{"compound": "U(BH4)4", "space_group": "Cmcm", "method": "r²SCAN+rVV10", "per-atom electron population of the occupied H(1s) states": 0.9, "occupied H 1s band center relative to the valence band maximum [eV]": -4.51}
{"compound": "HfZrTiNi3PdAs4", "space_group": "Pm", "method": "r2SCAN", "per-atom electron population of the occupied As(4p) states": 3.8, "occupied As 4p band center relative to the Fermi level [eV]": -4.37}
{"compound": "Ce2TaWN6", "space_group": "P21/c", "method": "r2SCAN", "per-atom electron population of the occupied Ce(5d) states": 1.5, "occupied Ce 5d band center relative to the Fermi level [eV]": -4.21, "per-atom electron population of the occupied Ce(4f) states": 1.0, "occupied Ce 4f band center relative to the Fermi level [eV]": -1.82, "per-atom electron population of the occupied Ta(5d) states": 2.6, "occupied Ta 5d band center relative to the Fermi level [eV]": -4.63}
{"compound": "Ba4P2Se", "space_group": "I41/amd", "method": "r²SCAN+rVV10", "per-atom electron population of the occupied Ba(5p) states": 6.0, "occupied Ba 5p band center relative to the valence band maximum [eV]": -13.20, "per-atom electron population of the occupied P(3p) states": 5.0, "occupied P 3p band center relative to the valence band maximum [eV]": -0.82, "per-atom electron population of the occupied Se(4p) states": 5.4, "occupied Se 4p band center relative to the valence band maximum [eV]": -2.51}
{"compound": "Tl3La2ScSe6", "space_group": "C2/m", "method": "r²SCAN+rVV10", "per-atom electron population of the occupied Tl(6s) states": 1.9, "occupied Tl 6s band center relative to the valence band maximum [eV]": -4.80, "per-atom electron population of the occupied Tl(6p) states": 0.9, "per-atom electron population of the occupied La(5d) states": 1.8, "per-atom electron population of the occupied La(4f) states": 0.2, "occupied La 4f band center relative to the valence band maximum [eV]": -1.71}
{"compound": "LaRuGa", "space_group": "Pnma", "method": "r2SCAN", "per-atom electron population of the occupied La(5d) states": 2.3, "occupied La 5d band center relative to the Fermi level [eV]": -2.31, "per-atom electron population of the occupied La(4f) states": 0.2, "occupied La 4f band center relative to the Fermi level [eV]": -1.48, "per-atom electron population of the occupied Ru(4d) states": 7.4, "occupied Ru 4d band center relative to the Fermi level [eV]": -1.87}
{"compound": "TiTa3O6", "space_group": "R-3", "method": "r²SCAN+U", "per-atom electron population of the occupied Ti(3d) states": 2.0, "occupied Ti 3d band center relative to the valence band maximum [eV]": -5.80, "per-atom electron population of the occupied Ta(5d) states": 3.1, "occupied Ta 5d band center relative to the valence band maximum [eV]": -3.26, "per-atom electron population of the occupied O(2p) states": 4.9, "occupied O 2p band center relative to the valence band maximum [eV]": -5.63}
{"compound": "MoIr3", "space_group": "P63/mmc", "method": "r2SCAN", "per-atom electron population of the occupied Mo(4d) states": 5.2, "occupied Mo 4d band center relative to the Fermi level [eV]": -3.81, "per-atom electron population of the occupied Ir(5d) states": 7.8, "occupied Ir 5d band center relative to the Fermi level [eV]": -4.12}
{"compound": "Hf4CoGa3", "space_group": "Pmm2", "method": "r2SCAN", "per-atom electron population of the occupied Ga(4p) states": 2.5, "occupied Ga 4p band center relative to the Fermi level [eV]": -2.74}
{"compound": "Na2LiAg3Cl6", "space_group": "C2/m", "method": "r2SCAN", "per-atom electron population of the occupied Ag(4d) states": 9.9, "occupied Ag 4d band center relative to the valence band maximum [eV]": -1.56, "per-atom electron population of the occupied Cl(3p) states": 5.7, "occupied Cl 3p band center relative to the valence band maximum [eV]": -2.60}
{"compound": "ScMnZn17", "space_group": "R3m", "method": "r2SCAN", "per-atom electron population of the occupied Sc(3d) states": 2.4, "occupied Sc 3d band center relative to the Fermi level [eV]": -1.55, "per-atom electron population of the occupied Mn(3d) states": 5.6, "occupied Mn 3d band center relative to the Fermi level [eV]": -3.59, "per-atom electron population of the occupied Zn(3d) states": 10, "occupied Zn 3d band center relative to the Fermi level [eV]": -7.93}
{"compound": "Ni2VBO6", "space_group": "Pnma", "method": "r²SCAN+U", "per-atom electron population of the occupied O(2p) states": 4.9, "occupied O 2p band center relative to the valence band maximum [eV]": -3.51}
{"compound": "Sr2PtZn3Ge4", "space_group": "P-4m2", "method": "r2SCAN", "per-atom electron population of the occupied Ge(4p) states": 3.5, "occupied Ge 4p band center relative to the Fermi level [eV]": -3.00}
{"compound": "Ba2Pd5Bi3", "space_group": "Ibam", "method": "r²SCAN+rVV10", "per-atom electron population of the occupied Ba(5p) states": 6.0, "occupied Ba 5p band center relative to the Fermi level [eV]": -13.57, "per-atom electron population of the occupied Pd(4d) states": 9.5, "occupied Pd 4d band center relative to the Fermi level [eV]": -2.70, "per-atom electron population of the occupied Bi(6s) states": 1.7, "occupied Bi 6s band center relative to the Fermi level [eV]": -11.27}
{"compound": "Ta3VO8", "space_group": "Cm", "method": "r²SCAN+U", "per-atom electron population of the occupied Ta(5d) states": 2.5, "occupied Ta 5d band center relative to the Fermi level [eV]": -6.87, "per-atom electron population of the occupied V(3d) states": 3.4, "occupied V 3d band center relative to the Fermi level [eV]": -1.86, "per-atom electron population of the occupied O(2p) states": 4.9, "occupied O 2p band center relative to the Fermi level [eV]": -6.29}
{"compound": "DyTiGe", "space_group": "P4/nmm", "method": "r2SCAN", "per-atom electron population of the occupied Ge(4p) states": 3.3, "occupied Ge 4p band center relative to the Fermi level [eV]": -2.40}